- P21/c Hf0.5Zr0.5O2 with 12.5% of the cations replaced by Y and 6.25% by W, stress-free, Hf13Zr13Y4W2O64 SQS supercell, one configuration: r2SCAN+rVV10 effective coordination number (ECN) of W 6.2, average first-shell bond length of W 1.968 Å, effective coordination number (ECN) of O 3.3, average first-shell bond length of O 2.128 Å